## Fm-3m SrF2(111) on monolayer MoS2
r2SCAN+rVV10 results
remark: an idealized interface; this method failed its lab check
relaxed-ion interfacial 1/C: 6.3 m²/F
interface contribution to EOT (relaxed ions): 2.2 angstrom

## cubic La2O3 (110)/Mo (110) junction
r2SCAN+rVV10 results
remark: an idealized interface; this method failed its lab check
relaxed-ion interfacial 1/C: -0.5 m²/F
interface contribution to EOT (relaxed ions): -0.2 angstrom

## Pnma SrZrO3(001) on monolayer WSe2
r2SCAN+rVV10 results
remark: it rests on a soft mode; an idealized interface; this method failed its lab check
relaxed-ion interfacial 1/C: 5.8 m²/F
interface contribution to EOT (relaxed ions): 2.0 angstrom

## Fm-3m CaF2(111) on monolayer GaSe
r2SCAN+rVV10 results
remark: an idealized interface; this method failed its lab check
relaxed-ion interfacial 1/C: 5.2 m²/F
interface contribution to EOT (relaxed ions): 1.8 angstrom